crystal; symmetry; theory; computed band gap [eV]
orthorhombic CoNiAgAl; Pmm2, no. 25; DFT (PBEsol); 0.00